DFT results

## Rh₃Al intermetallic (Pmmn)
PBEsol results
volume per atom: 13.5 Å3/atom

## In₃P₂Sb (I4/mmm)
HISS results
mean density of states in a window of roughly ±0.2 eV centred on E_F: 0.368 states/eV per atom

## magnesium cobalt boride MgCo₂B₂ (I4/mmm)
PBEsol results
remark: without LO-TO splitting
maximum zone-center phonon frequency (no LO-TO splitting): 576 1/cm

## MgNi4Ga3 (R-3m)
PBEsol results
volume per atom: 12.2 Å3/atom

## TiRuAl intermetallic (Amm2), -1.5% strain applied along the [001] axis
rev-vdW-DF2 results
mean density of states in a window of roughly ±0.4 eV centred on E_F: 1.034 states/eV per atom
strain energy: 2.180 meV atom⁻¹
uniaxial stress (tension positive): -2.848 GPa

## Nb2Ge (I4/mmm)
MS0 results
E_f: -0.33 eV atom⁻¹

## Ta₅WCo₄ intermetallic (P4/mmm)
WC results
calculated band-gap energy: 0.00 eV

## Pd₉SnPb₂ intermetallic (P3̄m1)
mBEEF results
mean density of states in a window of roughly ±0.4 eV centred on E_F: 0.462 states/eV per atom

## ordered Al₀.₅In₀.₂₅Ga₀.₂₅Se₀.₅S₀.₅ (P1)
rev-vdW-DF2 results
remark: doubtful: it relaxed to a cell whose proportions differ from the given one's by over 8%
electron effective mass m*: 0.53 m_e

## TaCoGe (P42/mmc)
HLE17 results
calculated band-gap energy: 0.00 eV

## Mo2TiTe6 (C2/m)
optB88-vdW results
mean density of states in a window of roughly ±0.2 eV centred on E_F: 0.412 states/eV per atom

## beryllium mercury telluride Be₄HgTe₅ (I4̄m2)
GFN1-xTB (tight binding) results
frequency of the lowest Γ-point optical mode (negative values denote imaginary frequencies): 51.70 1/cm

## Mo₃Pt₅ intermetallic (Pmm2), +1.2% strain applied along the [100] axis
HSE06 results
calculated band-gap energy: 0.00 eV

## Mg₃Y₄Ga intermetallic (P4/mmm)
PBEsol results
mean density of states in a window of roughly ±0.2 eV centred on E_F: 0.958 states/eV per atom

## C₇H₄BrNO (P2₁)
HSE06+D3 results
minimum first-shell coordination distance d_min of C: 1.079 Å
distance from carbon to the furthest atom in its first coordination sphere: 1.431 Å

## PdPt₃Al₈ intermetallic (Pm3̄m)
r2SCAN results
E_f: -0.90 eV atom⁻¹

## Ir7Al (Fm-3m)
vdW-DF3-opt2 results
mean density of states in a window of roughly ±0.2 eV centred on E_F: 0.759 states/eV per atom

## tungsten thallium chloride WTlCl₆ (F4̄3m)
vdW-DF3-opt1 results
E_f: -1.09 eV atom⁻¹

## chromium bismuth telluride CrBi₄Te₇ (C2/m), (010)-plane biaxial strain: +0.8%
r2SCAN results
mean density of states in a window of roughly ±0.4 eV centred on E_F: 0.170 states/eV per atom
spin polarisation of the electronic states near the Fermi level: 85.03 %
highest spin magnetic moment among all atomic sites: 3.840 Bohr magnetons
strain energy: 0.621 meV atom⁻¹
half-trace of the in-plane stress tensor (compression negative): 0.346 GPa

## molybdenum chromium carbide MoCr₂C (Cmcm), +0.75% strain applied along the [100] axis
r2SCAN results
distance from molybdenum to the furthest atom in its first coordination sphere: 2.952 Å
mean transverse strain ε_trans: -0.254 %

## Rb2MnF4 (I4/mmm)
SevenNet-0 (machine-learned potential) results
volume per atom: 18.8 Å3/atom

## yttrium scandium selenide YScSe (P4/nmm)
PBEsol results
volume per atom: 21.1 Å3/atom

## Pb4HgSTe4 (I4mm)
PET-OMat-S (machine-learned potential) results
E_f: -0.31 eV atom⁻¹

## hafnium nickel silicide HfNi₂Si₂ (I4/mmm), -1% strain applied along the [110] axis
TPSS results
calculated band-gap energy: 0.00 eV